According to r2SCAN+rVV10, the (10-17) surface of InSnTe2 (R-3m) has a surface energy of 0.4 J/m2.